We ran r²SCAN+rVV10 on the band of the Si-O stretch of OH bonded to Si (mixed with the bend of OH bonded to Si; motion of the slab's own bonds; the higher in wavenumber of 2 such; one mode per cell) at the reacting site after the step O-H* + Si(nPr)Cl3 → O-Si(nPr)Cl2* + HCl on amorphous SiO2 with a surface OH density of 4.1 nm⁻² (1.5 nm² supercell) (remark: one small patch, and a learned potential made the glass; the product may have lower forms) and found that its ⟨d⟩ of the stretching bonds is 1.627 angstrom, its Cartesian IFC between the bonded atoms in the bond direction is 26.4 eV/Å² and its share of the assigned vibration in the band is 45 %.